Crystal & Symmetry & Functional & Remark & Configurational energy (Pmmn ordering taken as zero) [meV atom⁻¹] \\
\hline
tetragonal PtInSn & P4/mmm & r²SCAN & doubtful: it includes the strain energy of another functional's geometry & 9.385 \\
tetragonal ordered Hf$_{0.5}$Zr$_{0.5}$O$_2$ & P$\bar{4}$m2 & LDA & - & 0.118 \\